Crystal  Symmetry  System  Method  Smallest-magnitude principal value of the ¹³C hyperfine tensor [MHz]  ¹³C hyperfine tensor eigenvalue with the second-largest absolute value [MHz]  ¹³C hyperfine principal value A$_{zz}$ (largest in magnitude) [MHz]  Part of the ¹³C hyperfine constant a$_{iso}$ due to core-electron spin polarization [MHz]
C  No. 227  C$_\text{i}$-Ge$_\text{C}$ associate, charge +1, spin 1/2, about C1 symmetry, nucleus: C with 4 C at 1.50 to 1.56 Å, 2.28 Å from the atom with the most spin  HSE06  28.0  28.5  44.0  -4.68
beta-SiC  -  Pt$_\text{Si}$, 3C polytype, charge +1, spin 1/2, about C1 symmetry, nucleus: C with 4 Si at 1.88 to 1.89 Å, 4.76 Å from the atom with the most spin, mean of 2 alike  HSE06  13.8  13.8  22.4  -2.83